r²SCAN+U+rVV10 predicts that NiOHF (R3m) has a V/N of 9.6 Å³/atom.